{"formula": "Br₂CsFSn", "sg": "P2₁/m", "xc": "HSE", "ΔHf [eV/atom]": -1.8}
{"formula": "CaCuLa₂Sr", "sg": "P4/mmm", "xc": "vdW-DF-cx", "remark": "doubtful: it includes the strain energy of another functional's geometry", "ΔHf [eV/atom]": 0.2}
{"formula": "AcTe₆Tl₃Y₂", "sg": "C2/m", "xc": "HSE", "ΔHf [eV/atom]": -1.3}
{"formula": "Li3BiS4", "sg": "I-42m", "xc": "GGA-PBEsol", "ΔHf [eV/atom]": -0.7}
{"formula": "Sr4MgSe5", "sg": "R-3m", "xc": "revTPSS", "remark": "doubtful: it includes the strain energy of another functional's geometry", "ΔHf [eV/atom]": -2.0}
{"formula": "S₅SeSn₂Ti", "sg": "P3m1", "xc": "MACE-MPA-0+D3(BJ) (machine-learned potential)", "ΔHf [eV/atom]": -0.8}
{"formula": "ZnAl2SeTe3", "sg": "P1", "xc": "MACE-MPA-0 (machine-learned potential)", "ΔHf [eV/atom]": -0.6}
{"formula": "Ti2WPt", "sg": "Fm-3m", "xc": "r²SCAN", "ΔHf [eV/atom]": -0.6}
{"formula": "Ti3SnN2", "sg": "P63/mmc", "xc": "MS-PBEl", "remark": "doubtful: it includes the strain energy of another functional's geometry", "ΔHf [eV/atom]": -1.3}
{"formula": "O₇Pb₂Sb₂", "sg": "C2/m", "xc": "GGA-PBEsol", "ΔHf [eV/atom]": -1.2}
{"formula": "Ir₄Ni", "sg": "Immm", "xc": "MACE-MPA-0 (machine-learned potential)", "ΔHf [eV/atom]": 0.0}
{"formula": "CaGa₂GePd", "sg": "I4mm", "xc": "GGA-PBEsol", "ΔHf [eV/atom]": -0.6}